Calculated properties

According to r2SCAN+rVV10, AuTaWTe5 (P21/m) has a volumetric mass density of 8.81 g/cc, an energy above the convex hull of competing phases of 55 meV atom⁻¹, a cohesive energy Ec of 4.30 eV atom⁻¹ and a D(EF) of 0.30 per eV per atom.
At the r2SCAN+rVV10 level, CuMnCrO4 (Imma) shows a volumetric mass density of 5.57 g/cc, an energy above the convex hull of competing phases of 1 meV atom⁻¹ and a cohesive energy Ec of 5.16 eV atom⁻¹.
According to r2SCAN, CaMg5Bi3 (P-3m1) has a volumetric mass density of 5.13 g/cc, an energy above the convex hull of competing phases of 31 meV atom⁻¹, a cohesive energy Ec of 2.39 eV atom⁻¹ and a D(EF) of 0.07 per eV per atom.
According to r2SCAN, Sr2LaSi (I4/mmm) has a volumetric mass density of 3.66 g/cc, an energy above the convex hull of competing phases of 196 meV atom⁻¹, a cohesive energy Ec of 3.27 eV atom⁻¹ and a D(EF) of 0.76 per eV per atom.
At the r2SCAN level, TiTa3Mn8 (P3m1) shows a volumetric mass density of 10.13 g/cc, a cohesive energy Ec of 4.60 eV atom⁻¹ and a D(EF) of 0.804 per eV per atom.
According to r2SCAN, Nb2Mn4Si5 (Ibam) has a volumetric mass density of 6.22 g/cc, an energy above the convex hull of competing phases of -26 meV atom⁻¹, a cohesive energy Ec of 4.97 eV atom⁻¹ and a D(EF) of 0.41 per eV per atom.
At the r2SCAN+rVV10 level, RuWO5 (C2) shows a volumetric mass density of 7.75 g/cc, an energy above the convex hull of competing phases of 47 meV atom⁻¹, a cohesive energy Ec of 6.01 eV atom⁻¹ and a D(EF) of 0.14 per eV per atom.
According to r2SCAN, rock-salt ScN has a volumetric mass density of 4.30 g/cc, an energy above the convex hull of competing phases of -280 meV atom⁻¹ and a cohesive energy Ec of 6.59 eV atom⁻¹. In the lab, ScN (Fm-3m) shows a density of 4.21 g/cm³ (cubic, theoretical density) and a cohesive energy of 6.7 eV per atom (rock-salt).
According to r2SCAN, Hf3Zn11 (Immm) has a volumetric mass density of 9.61 g/cc, an energy above the convex hull of competing phases of 14 meV atom⁻¹, a cohesive energy Ec of 2.73 eV atom⁻¹ and a D(EF) of 0.41 per eV per atom.
At the r2SCAN level, ScW2Ge (C2/m) shows a volumetric mass density of 11.39 g/cc, an energy above the convex hull of competing phases of 70 meV atom⁻¹, a cohesive energy Ec of 6.34 eV atom⁻¹ and a D(EF) of 0.46 per eV per atom.
According to r2SCAN, NdZr3Ta2 (P4/mmm) has a volumetric mass density of 9.24 g/cc, an energy above the convex hull of competing phases of 232 meV atom⁻¹ and a D(EF) of 1.47 per eV per atom.
At the r2SCAN+rVV10 level, Ca2PbSnPo3Te (Pmmm) shows a volumetric mass density of 7.02 g/cc, an energy above the convex hull of competing phases of 39 meV atom⁻¹ and a cohesive energy Ec of 3.57 eV atom⁻¹.
At the r2SCAN+rVV10 level, PtMoS4 (P312) shows a volumetric mass density of 5.98 g/cc, an energy above the convex hull of competing phases of 25 meV atom⁻¹ and a cohesive energy Ec of 4.76 eV atom⁻¹.
At the r2SCAN+rVV10 level, BiB2Se6 (P-1) shows a volumetric mass density of 5.53 g/cc, an energy above the convex hull of competing phases of 141 meV atom⁻¹ and a cohesive energy Ec of 3.58 eV atom⁻¹.
At the r2SCAN+rVV10 level, MgZr2O5 (Pnma) shows a volumetric mass density of 5.15 g/cc and a cohesive energy Ec of 7.09 eV atom⁻¹.
At the r2SCAN level, Nb5Rh4B6 (Cc) shows a volumetric mass density of 8.88 g/cc, a cohesive energy Ec of 6.75 eV atom⁻¹ and a D(EF) of 0.396 per eV per atom.
According to r2SCAN, TiRu3B2 (Cm) has a volumetric mass density of 9.05 g/cc, an energy above the convex hull of competing phases of -8 meV atom⁻¹, a cohesive energy Ec of 6.56 eV atom⁻¹ and a D(EF) of 0.26 per eV per atom.
At the r2SCAN level, SrCoPd (P21/m) shows a volumetric mass density of 6.49 g/cc, an energy above the convex hull of competing phases of 42 meV atom⁻¹, a cohesive energy Ec of 3.90 eV atom⁻¹ and a D(EF) of 0.47 per eV per atom.
According to r2SCAN+U, TaMo2O6 (P42nm) has a volumetric mass density of 7.30 g/cc and an energy above the convex hull of competing phases of 16 meV atom⁻¹.
At the r2SCAN+U level, AlV2O4 (I41/amd) shows a volumetric mass density of 4.53 g/cc, an energy above the convex hull of competing phases of -46 meV atom⁻¹ and a D(EF) of 0.11 per eV per atom.
According to r2SCAN, Co4Pd6Pt4Be (I4/mmm) has a volumetric mass density of 13.64 g/cc, an energy above the convex hull of competing phases of 36 meV atom⁻¹, a cohesive energy Ec of 4.82 eV atom⁻¹ and a D(EF) of 0.83 per eV per atom.
At the r2SCAN+rVV10 level, CuAgBi (I4/mmm) shows a volumetric mass density of 10.65 g/cc, an energy above the convex hull of competing phases of 136 meV atom⁻¹, a cohesive energy Ec of 3.15 eV atom⁻¹ and a D(EF) of 0.45 per eV per atom.
At the r2SCAN level, CaAl2HfO6 (P21/m) shows a volumetric mass density of 6.25 g/cc, an energy above the convex hull of competing phases of 45 meV atom⁻¹ and a cohesive energy Ec of 6.71 eV atom⁻¹.
According to r2SCAN, Fe4Al (I4/m) has a volumetric mass density of 6.83 g/cc, an energy above the convex hull of competing phases of 68 meV atom⁻¹, a cohesive energy Ec of 4.54 eV atom⁻¹ and a D(EF) of 0.64 per eV per atom.
According to r2SCAN, In2B (P-1) (NSP calculation) has a volumetric mass density of 6.18 g/cc, a cohesive energy Ec of 3.64 eV atom⁻¹ and a D(EF) of 0.128 per eV per atom.
According to r2SCAN+U, PdTiO2 (R-3m) has a volumetric mass density of 6.35 g/cc, an energy above the convex hull of competing phases of 323 meV atom⁻¹ and a D(EF) of 0.08 per eV per atom.
At the r2SCAN+rVV10 level, Y3GeTaCl5 (Pm) shows a volumetric mass density of 4.74 g/cc, an energy above the convex hull of competing phases of 68 meV atom⁻¹, a cohesive energy Ec of 5.19 eV atom⁻¹ and a D(EF) of 0.13 per eV per atom.
According to r2SCAN+rVV10, CdFe2Te4 (I-4) has a volumetric mass density of 5.65 g/cc, an energy above the convex hull of competing phases of 110 meV atom⁻¹ and a cohesive energy Ec of 3.14 eV atom⁻¹.
According to r2SCAN+rVV10, CuHgS4 (P-4) has a volumetric mass density of 5.31 g/cc and a cohesive energy Ec of 2.92 eV atom⁻¹.
At the r2SCAN level, YCu2Si (Pnma) shows a volumetric mass density of 6.29 g/cc, an energy above the convex hull of competing phases of 104 meV atom⁻¹, a cohesive energy Ec of 4.59 eV atom⁻¹ and a D(EF) of 0.40 per eV per atom.
According to r2SCAN, AlBO3 (Cc) has a volumetric mass density of 3.66 g/cc, an energy above the convex hull of competing phases of 80 meV atom⁻¹ and a cohesive energy Ec of 6.54 eV atom⁻¹.
At the r2SCAN+U level, Li2FeF4 (Cmcm) shows a volumetric mass density of 3.72 g/cc and an energy above the convex hull of competing phases of 58 meV atom⁻¹.